Computed values

hybrid DFT (HSE06) run on AgKSe(100) [P4/nmm], 4.4 Å slab finished: ⟨dNN⟩ = 2.800 Å, film thickness (nucleus to nucleus) = 2.909 Å, closest atom–atom distance = 2.639 Å
DFT (PBEsol) run on GaIrRuCr, slab model of the (110) surface, ~10 Å thick, outermost Cr replaced by V finished: ⟨dNN⟩ = 2.502 Å, thickness excluding van der Waals radii = 9.071 Å, separation between a replacement atom and the closest atom in the rest of the thin film = 2.479 Å
DFT (r2SCAN) run on ThAsS(101) [P4/nmm], 10.7 Å slab finished: ⟨dNN⟩ = 2.836 Å, film thickness (nucleus to nucleus) = 9.735 Å, closest atom–atom distance = 2.661 Å
DFT (r2SCAN) run on Zr8N3O2(110) [C2/m], 16.5 Å slab finished: ⟨dNN⟩ = 2.231 Å, film thickness (nucleus to nucleus) = 14.87 Å, closest atom–atom distance = 2.140 Å
DFT (r2SCAN) run on MoW(100) [P4/nmm], 8.9 Å slab finished: ⟨dNN⟩ = 2.660 Å, film thickness (nucleus to nucleus) = 6.594 Å, closest atom–atom distance = 2.650 Å
DFT (r2SCAN) run on In8Mg(001) [I4/mmm], 9.8 Å slab finished: ⟨dNN⟩ = 3.170 Å, film thickness (nucleus to nucleus) = 7.475 Å, closest atom–atom distance = 3.161 Å
hybrid DFT (HSE06) run on Hg3BeTe4(100) [I-42m], 6.3 Å slab finished: ⟨dNN⟩ = 2.526 Å, film thickness (nucleus to nucleus) = 7.329 Å, closest atom–atom distance = 2.415 Å
hybrid DFT (HSE06) run on YSeO3F(010) [P2_1/m], 10.5 Å slab finished: ⟨dNN⟩ = 1.858 Å, film thickness (nucleus to nucleus) = 9.442 Å, closest atom–atom distance = 1.652 Å
DFT (r2SCAN) run on Ga2IrRuSr(100) [I-4m2], 12.7 Å slab finished: ⟨dNN⟩ = 2.604 Å, film thickness (nucleus to nucleus) = 11.29 Å, closest atom–atom distance = 2.421 Å
DFT (r2SCAN) run on Mo2WGe6(010) [Immm], 8.2 Å slab finished: ⟨dNN⟩ = 2.648 Å, film thickness (nucleus to nucleus) = 6.731 Å, closest atom–atom distance = 2.623 Å
DFT (r2SCAN) run on TaScO4(001) [P2_1], 5.1 Å slab finished: ⟨dNN⟩ = 1.970 Å, film thickness (nucleus to nucleus) = 4.268 Å, closest atom–atom distance = 1.930 Å
hybrid DFT (HSE06) run on SnCs2Cl4Br2(100) [I4/mmm], 11.3 Å slab finished: ⟨dNN⟩ = 2.759 Å, film thickness (nucleus to nucleus) = 11.05 Å, closest atom–atom distance = 2.429 Å
DFT (r2SCAN) run on TiIn3 [I4/mmm], (100) surface, 6.2 Å film finished: ⟨dNN⟩ = 2.979 Å, film thickness (nucleus to nucleus) = 4.524 Å, closest atom–atom distance = 2.817 Å
DFT (PBEsol) run on Ga2InNi2, slab model of the (10-10) surface, ≈11-Å-thick layer with the outermost Ga substituted by Pb, indices in the ordered crystal's lattice basis finished: ⟨dNN⟩ = 2.417 Å, thickness excluding van der Waals radii = 10.76 Å, separation between a replacement atom and the closest atom in the rest of the thin film = 2.464 Å
hybrid DFT (HSE06) run on YBiO3 [R-3], (0001) surface, 9.8 Å film finished: ⟨dNN⟩ = 2.202 Å, film thickness (nucleus to nucleus) = 7.526 Å, closest atom–atom distance = 2.122 Å
DFT (r2SCAN) run on In3Pd2Ca2(100) [C2/m], 9.5 Å slab finished: ⟨dNN⟩ = 2.764 Å, film thickness (nucleus to nucleus) = 7.464 Å, closest atom–atom distance = 2.714 Å
DFT (r2SCAN) run on Pd(0001) [R-3m], 13.6 Å slab finished: ⟨dNN⟩ = 2.749 Å, film thickness (nucleus to nucleus) = 11.42 Å, closest atom–atom distance = 2.749 Å
DFT (r2SCAN) run on NbNi2Al3 [P4/mmm], (110) surface, 8.1 Å film finished: ⟨dNN⟩ = 2.488 Å, film thickness (nucleus to nucleus) = 6.229 Å, closest atom–atom distance = 2.386 Å
DFT (r2SCAN) run on In2AgPSe2(100) [I-4m2], 6.3 Å slab finished: ⟨dNN⟩ = 2.562 Å, film thickness (nucleus to nucleus) = 4.862 Å, closest atom–atom distance = 2.502 Å
DFT (r2SCAN) run on InAg3Ca(100) [I4mm], 4.1 Å slab finished: ⟨dNN⟩ = 2.845 Å, film thickness (nucleus to nucleus) = 3.480 Å, closest atom–atom distance = 2.759 Å
DFT (r2SCAN) run on AlCuSe2(101) [P4_2/m], 12.5 Å slab finished: ⟨dNN⟩ = 2.287 Å, film thickness (nucleus to nucleus) = 11.50 Å, closest atom–atom distance = 2.238 Å
DFT (r2SCAN) run on Ti2Se3(11-20) [R-3c], 12.5 Å slab finished: ⟨dNN⟩ = 2.504 Å, film thickness (nucleus to nucleus) = 11.81 Å, closest atom–atom distance = 2.416 Å
DFT (r2SCAN) run on GaPd2Sc(10-10) [P6_3/mmc], 7.4 Å slab finished: ⟨dNN⟩ = 2.570 Å, film thickness (nucleus to nucleus) = 6.005 Å, closest atom–atom distance = 2.501 Å
DFT (r2SCAN) run on Ga2NAs(11-20) [R3m], 3.6 Å slab finished: ⟨dNN⟩ = 1.992 Å, film thickness (nucleus to nucleus) = 2.832 Å, closest atom–atom distance = 1.857 Å
DFT (PBEsol) run on Co2AlSi, (110) film, about 8 Å thick (on the ordered crystal's own axes), with Zn for the outermost Al finished: ⟨dNN⟩ = 2.343 Å, thickness excluding van der Waals radii = 5.882 Å, separation between a replacement atom and the closest atom in the rest of the thin film = 2.554 Å
DFT (PBEsol) run on Co5TaTi6(001) [Immm], 18.9 Å slab finished: ⟨dNN⟩ = 2.499 Å, film thickness (nucleus to nucleus) = 16.89 Å, closest atom–atom distance = 2.354 Å
DFT (r2SCAN) run on rock-salt InSe(001), 11.6 Å slab finished: ⟨dNN⟩ = 2.877 Å, film thickness (nucleus to nucleus) = 9.037 Å, closest atom–atom distance = 2.849 Å
hybrid DFT (HSE06) run on Hg2SiS4(101) [I-42m], 10.1 Å slab finished: ⟨dNN⟩ = 2.207 Å, film thickness (nucleus to nucleus) = 8.690 Å, closest atom–atom distance = 2.102 Å
DFT (r2SCAN) run on AgCoLa2(110) [P2_1/m], 10.3 Å slab finished: ⟨dNN⟩ = 2.551 Å, film thickness (nucleus to nucleus) = 9.651 Å, closest atom–atom distance = 2.267 Å
DFT (r2SCAN) run on SrIrNiSb2 [P4/nmm], (100) surface, 6.8 Å film finished: ⟨dNN⟩ = 2.674 Å, film thickness (nucleus to nucleus) = 5.068 Å, closest atom–atom distance = 2.429 Å
DFT (r2SCAN) run on Rh4YGe2(001) [P4_2/mnm], 9.6 Å slab finished: ⟨dNN⟩ = 2.505 Å, film thickness (nucleus to nucleus) = 7.885 Å, closest atom–atom distance = 2.410 Å
hybrid DFT (HSE06) run on HfBaSe3(001) [Cmcm], 5.2 Å slab finished: ⟨dNN⟩ = 2.709 Å, film thickness (nucleus to nucleus) = 3.423 Å, closest atom–atom distance = 2.526 Å